DFT results

Task: estimate the scalar-relativistic r2SCAN result for an isolated pair of neutral Cu and Bi atoms (lowest electronic state found, relative to the separate atoms) (remark: not checked against measurements).
Answer: interaction energy ΔE_int at 0.8 Å 519.7 eV, interaction energy ΔE_int at 0.9 Å 321.7 eV and interaction energy ΔE_int at 1 Å 201.5 eV

Task: estimate the scalar-relativistic PBE0 result for an isolated pair of neutral Cu and As atoms (lowest electronic state found, relative to the separate atoms) (remark: not checked against measurements).
Answer: interaction energy ΔE_int at 0.25 Å 9792.0 eV, interaction energy ΔE_int at 0.3 Å 6445.5 eV, interaction energy ΔE_int at 0.35 Å 4289.3 eV, interaction energy ΔE_int at 0.4 Å 2911.8 eV, interaction energy ΔE_int at 0.45 Å 2056.6 eV and interaction energy ΔE_int at 0.5 Å 1502.7 eV

Q: What does scalar-relativistic LDA give for a single gas-phase pair of neutral Al and Hf atoms (lowest electronic state found, relative to the separate atoms) (remark: not checked against measurements)?
A: The interaction energy ΔE_int at 0.25 Å is 8861.2 eV, the interaction energy ΔE_int at 0.3 Å is 5611.7 eV, the interaction energy ΔE_int at 0.35 Å is 3730.3 eV, the interaction energy ΔE_int at 0.4 Å is 2586.2 eV, the interaction energy ΔE_int at 0.45 Å is 1845.5 eV and the interaction energy ΔE_int at 0.5 Å is 1337.5 eV.

Q: What does scalar-relativistic PBE0 give for a single gas-phase pair of neutral Ti and Hg atoms (lowest electronic state found, relative to the separate atoms) (remark: not checked against measurements)?
A: The interaction energy ΔE_int at 1.3 Å is 48.98 eV, the interaction energy ΔE_int at 1.4 Å is 33.49 eV, the interaction energy ΔE_int at 1.5 Å is 23.13 eV, the interaction energy ΔE_int at 1.6 Å is 15.82 eV, the interaction energy ΔE_int at 1.8 Å is 7.292 eV and the interaction energy ΔE_int at 2 Å is 3.162 eV.